DFT results

Compound	Space group	Case	Method	Remark	Result
amorphous InGaZnO₄ with a low mass density of 5.53 g cm⁻³	-	O atom (bonded to 1 Ga and 2 Zn at 1.82 to 1.94 Å), sample 6, generated by quenching, no defect introduced	LAK on r2SCAN geometries	such values missed their lab check; a learned potential made the glass	quadrupole coupling C_Q of ¹⁷O 4.28 MHz
m-zirconium oxide	-	O interstitial, charge +1, spin 1/2, about C1 symmetry, nucleus: Zr with 8 O at 2.05 to 2.79 Å, 2.79 Å from the atom with the most spin	r2SCAN on HSE06 geometries	this charge is never the stable one	quadrupole coupling eQVzz/h of ⁹¹Zr -34.6 MHz; net spin on the atom (in its Voronoi cell) -0.003 electrons
gaseous SiCl(NMe2)	-	name: chloro(dimethylamido)silicon	binary-encounter-Bethe (BEB) theory on Hartree-Fock orbitals with an ωB97M-V threshold	not checked against measurements	electron-impact ionization rate coefficient (Maxwellian electrons, kT = 2 eV) 4.3e-16 m³/s; electron-impact ionization rate coefficient (Maxwellian electrons, kT = 3 eV) 3.2e-15 m³/s; electron-impact ionization rate coefficient (Maxwellian electrons, kT = 5 eV) 2e-14 m³/s; electron-impact ionization rate coefficient (Maxwellian electrons, kT = 10 eV) 9.9e-14 m³/s
α-quartz silicon(IV) oxide	#154	Ag on the Si site, charge -2, spin 1/2, about C2 symmetry, nucleus: Ag with 4 O at 1.98 to 2.19 Å, part of the defect and with the most spin	PBEsol on HSE06 geometries	-	net spin on the atom (in its Voronoi cell) 0.497 electrons
hydrogenated amorphous silicon carbonitride (SiCN:H) with 39% H (modelled as Si36N22C28H54)	-	reaction Si-H + CH3OH → Si-OCH3 + H2 of one molecule with one Si-H bond, at one 1.49 Å bond picked for a low transition state, with the attacked Si bonded to 1 H, 2 N and 1 C, and the leaving H to 1 Si	PBE0-D3(BJ) on r2SCAN+rVV10 geometries	not checked against measurements; the glass is a bond-switching model	energy of the molecule beside the bond before it reacts (relative to the free gas and the empty glass) -0.57 eV
WO3	P21/c	Sb on W's site	DFT-r2SCAN	this charge state isn't settled	local moment on the Sb atom (charge +2, in its PAW sphere) -0.01 μB; local moment on the Sb atom (charge 0, in its PAW sphere) -0.01 μB
W(110)–monoclinic HfO₂(010)–W(110) junction with O added at an areal density of 5.6 nm⁻²	-	O atom (bonded to 1 Al at 1.89 Å, 1 W at 2.01 Å and 1 Hf at 2.09 Å; bonded to the added Al; 2.0 Å into the monoclinic HfO2(010) from the electrode's outer plane) at Al on Hf's site (3.0 Å into the monoclinic HfO2(010) from the electrode's outer plane) in a stack	LAK ΔSCF on r2SCAN geometries	atoms' shifts narrowly missed their lab check; one small model of the interface	core-level O 1s binding-energy shift (relative to the same atom without the defect) -0.27 eV
clean Si(001)-(2×1) with one C substituted at the closest like top-layer site that is not bonded to the reaction site	-	reaction AsH3(g) → AsH2* + H* (dissociative adsorption) at the two atoms of one dimer (bare Si and bare Si), 2.36 nm² surface cell	r2SCAN+rVV10	this method missed its lab check on barriers	activation barrier (from the adsorbed state) 0.60 eV; transition-state energy (relative to the separated reactants) -0.39 eV; reverse barrier 2.16 eV
amorphous Si₃N₄ surface with 4.3 NH₂ nm⁻² and 4.3 NH nm⁻²	-	tricarbonyl(2,3-dimethylbutadiene)ruthenium adsorbed on a full inhibitor layer of butanal (bound by butanal → C4H8O*; 0.9 per nm²), in-plane cell area 1.16 nm², pressure of the gas 10 Pa	transition-state theory on r2SCAN+rVV10	not checked against measurements; one patch of a glass that a learned potential made; the slab has a lower form; with estimated vibrations	log10 of the equilibrium fractional coverage by the intact molecule, ignoring reactions (250 °C) -7.8
first transition state in the aqueous cleavage of the Si-H bond of Si(OSiH3)2(SiH3)-H (a cluster model of silicon's native oxide) by water	-	3 further explicit waters, in pure water, associative path; at this point: Si-O forms and 2 H transfers	B3LYP-D4/C-PCM	-	Si-H distance (bond to the leaving group) 1.485 Å; magnitude of the imaginary frequency 413 cm-1; Si-O distance (forming bond) 1.838 Å; angle between the forming bond and the bond to the leaving group 85 degrees
aluminium nitride	#186	ordered alloy with Si substituting for 1 of 8 N atoms, wurtzite phase, neutral Al₈N₇Si cell with P3m1 symmetry, sheared on the (10-10) plane in the [-12-10] direction, all other stresses relaxed to zero	DFT-r2SCAN	-	strain normal to the plane (at 21% shear strain) 1.3 %; strain normal to the plane (at 24.5% shear strain) 1.7 %; strain normal to the plane (at 26.6% shear strain) 2.0 %; strain normal to the plane (at 27.4% shear strain) 2.0 %; strain normal to the plane (at 28% shear strain) 2.1 %; strain normal to the plane (at 28.9% shear strain) 2.2 %
Ti₂AlN	#194	Cu on the Ti site	DFT-r2SCAN	not checked against measurements	solution energy (against bulk Cu and bulk Ti) 3.01 eV
the (11-21)[1-100] symmetric tilt grain boundary in hcp Ru	-	-	r2SCAN + Landauer transport	this method missed its lab check	specific resistance 0.396 fΩ m²; mean electron reflection probability 38.3 %; Landauer conductance per area 0.9689 ×10¹⁵ S/m²
single gas-phase pair of neutral H and In atoms	-	zero of energy at infinitely separated atoms, lowest electronic state obtained	scalar-relativistic PBE0	not checked against measurements	interaction energy (0.05 Å apart) 9180.8 eV; interaction energy (0.07 Å apart) 5733.0 eV; interaction energy (0.1 Å apart) 3332.8 eV; interaction energy (0.125 Å apart) 2302.7 eV; interaction energy (0.15 Å apart) 1675.0 eV; interaction energy (0.2 Å apart) 993.4 eV
wurtzite-type AlN with zinc substituted on 16.7% and titanium on 16.7% of the cation sites	-	(0001)-oriented film at 0% biaxial strain, single Al₃₂Zn₈Ti₈N₄₈ special quasirandom structure, monodomain	DFT-PBEsol	not checked against measurements	elastic constant C11 319 GPa; elastic constant C12 140 GPa; elastic constant C13 121 GPa; elastic constant C33 274 GPa; elastic constant C44 88 GPa
zincblende Ge₀.₅Si₀.₅	-	Re on the Si site, ordered model, q = -1, n_def = 1×10²⁰ cm⁻³, without phonon-carrier scattering	PBEsol (partly with r2SCAN force constants) + T-matrix and Boltzmann transport	the same calculation in r2SCAN missed its lab check on dopants that give free carriers; the real, disordered material conducts heat much less well	reduction of the lattice thermal conductivity at 300 K 67 %; added thermal resistivity at 300 K 19 m K/kW